DFT results

crystal	space group	method	remark	result
Mg8PdPt2	C2/m	r2SCAN meta-GGA	the crystal is unstable	energy to give off solid Mg -0.26 eV per Mg atom
MgRh2Sn	Fm-3m	r2SCAN meta-GGA	-	energy to give off solid Mg 1.55 eV per Mg atom; mass that the first step gives off as Mg 7.0 %